DFT results

1. La₆MgGe₂S₁₄ [P3, No. 143]: r²SCAN B/G 1.92, longitudinal wave velocity 4.97 km s⁻¹, transverse sound velocity 2.75 km s⁻¹, Debye velocity 3.07 km s⁻¹, characteristic Debye temperature Θ 317 K, minimal lattice thermal conductivity (k_min) 0.70 W/(m·K)
2. La-123 (LaBCO): r²SCAN (remark: metallic, and in good metals electrons carry most of the heat) B/G 2.00, longitudinal wave velocity 5.59 km s⁻¹, transverse sound velocity 3.06 km s⁻¹, Debye velocity 3.41 km s⁻¹, characteristic Debye temperature Θ 424 K, minimal lattice thermal conductivity (k_min) 1.1 W/(m·K)
3. YAgTeSe [P2₁, No. 4]: r2SCAN+rVV10 B/G 2.11, longitudinal wave velocity 3.76 km s⁻¹, transverse sound velocity 2.02 km s⁻¹, Debye velocity 2.26 km s⁻¹, characteristic Debye temperature Θ 225 K, minimal lattice thermal conductivity (k_min) 0.49 W/(m·K)
4. Ti₂MoRh [P4/mmm, No. 123]: r²SCAN (remark: metallic, and in good metals electrons carry most of the heat) B/G 2.42, longitudinal wave velocity 6.15 km s⁻¹, transverse sound velocity 3.17 km s⁻¹, Debye velocity 3.55 km s⁻¹, characteristic Debye temperature Θ 428 K, minimal lattice thermal conductivity (k_min) 1.1 W/(m·K)
5. Zr₂AlSi [P2₁/m, No. 11]: r²SCAN (remark: metallic, and in good metals electrons carry most of the heat) B/G 1.60, longitudinal wave velocity 6.69 km s⁻¹, transverse sound velocity 3.91 km s⁻¹, Debye velocity 4.33 km s⁻¹, characteristic Debye temperature Θ 485 K, minimal lattice thermal conductivity (k_min) 1.1 W/(m·K)
6. Y₂PdAl₆Si₄ [R3̄m, No. 166]: r²SCAN (remark: metallic, and in good metals electrons carry most of the heat) B/G 1.73, longitudinal wave velocity 6.59 km s⁻¹, transverse sound velocity 3.76 km s⁻¹, Debye velocity 4.18 km s⁻¹, characteristic Debye temperature Θ 463 K, minimal lattice thermal conductivity (k_min) 1.1 W/(m·K)
7. MgCu₄P₂ [R3̄m, No. 166]: r²SCAN (remark: metallic, and in good metals electrons carry most of the heat) B/G 5.77, longitudinal wave velocity 4.71 km s⁻¹, transverse sound velocity 1.77 km s⁻¹, Debye velocity 2.01 km s⁻¹, characteristic Debye temperature Θ 250 K, minimal lattice thermal conductivity (k_min) 0.80 W/(m·K)
8. FeAu₂CrS₄ [P3̄m1, No. 164]: r²SCAN B/G 2.56, longitudinal wave velocity 4.42 km s⁻¹, transverse sound velocity 2.24 km s⁻¹, Debye velocity 2.51 km s⁻¹, characteristic Debye temperature Θ 285 K, minimal lattice thermal conductivity (k_min) 0.72 W/(m·K)